DFT results

When the neutral tellurium vacancy (V(Te)) (next to 3 Hg and 1 Zn) in ordered Hg0.5Zn0.5Se0.5Te0.5 (#6) (periodic cell with 24 atoms) is calculated with TASK, the computed widest gap near the Fermi level is 0.767 eV and the computed gap between filled and empty levels is 0.767 eV.
We ran HSE06 on selenium-site phosphorus (P(Se)) (site 2 of 4) in Cd3SSe2 (#156) (doped with 8.33% phosphorus) (remark: doubtful) and found that its computed widest gap near the Fermi level is 1.294 eV, its net spin moment of the cell is 0.000 μB and its largest spin moment on one atom is 0.000 μB.
We ran PBEsol on the neutral aluminum vacancy (V(Al)) (site 1 of 2) in scandium aluminum nitride Sc4Al3N7 (#12) (periodic cell with 42 atoms) and found that its computed widest gap near the Fermi level is 0.908 eV and its computed gap between filled and empty levels is 0.000 eV.
When phosphorus-site silicon (Si(P)) (next to 2 Al and 2 B) in Al3BP3As (#25) (site fraction 1/12) is calculated with GW (G0W0 from HSE06), the computed widest gap near the Fermi level is 0.618 eV and the computed gap between filled and empty levels is 0.618 eV.
We ran HISS on fluorine-site chlorine (Cl(F)) in Ag2H2OFI (#4) (site fraction 1/4) (remark: doubtful: this method may have relaxed the cell to another structure than the given one) and found that its computed widest gap near the Fermi level is 3.346 eV and its computed gap between filled and empty levels is 3.346 eV.
When the lanthanum yttrium lutetium oxide La2Y3LuO9 (#156) is calculated with r²SCAN, the computed widest gap near the Fermi level is 4.438 eV and the computed gap between filled and empty levels is 4.438 eV.
We ran r²SCAN on a neutral titanium interstitial (Ti(i)) in barium titanium tin oxide Ba2TiSnO6 (#225) (periodic cell with 40 atoms) and found that its computed widest gap near the Fermi level is 1.215 eV and its computed gap between filled and empty levels is 0.021 eV.
We ran HSE06 on phosphorus-site silicon (Si(P)) in ZnGePAs (#24) (site fraction 1/8) and found that its computed widest gap near the Fermi level is 1.265 eV and its computed gap between filled and empty levels is 0.000 eV.
We ran PBE0-1/3 on Ag2HgSiS4 (Pmn21) and found that its computed widest gap near the Fermi level is 3.036 eV and its computed gap between filled and empty levels is 3.036 eV.
We ran HSE06 on a neutral N vacancy (next to 1 Ge, 2 Y and 1 Zn) in YZnGeN3 (Cc) (36-atom cell) and found that its computed widest gap near the Fermi level is 1.435 eV, its computed gap between filled and empty levels is 0.871 eV, its net spin moment of the cell is 1 μB and its largest spin moment on one atom is 0.064 μB.
We ran HSE06 on a neutral Mg interstitial in Mg3MoO6 (R-3) (40-atom cell) and found that its computed widest gap near the Fermi level is 2.338 eV, its computed gap between filled and empty levels is 1.505 eV and its net spin moment of the cell is 2 μB.
We ran r²SCAN on cesium-site potassium (K(Cs)) in Cs-Cd-Pb compound Cs2CdPb (#63) (doped with 25% potassium) and found that its computed widest gap near the Fermi level is 0.489 eV and its computed gap between filled and empty levels is 0.489 eV.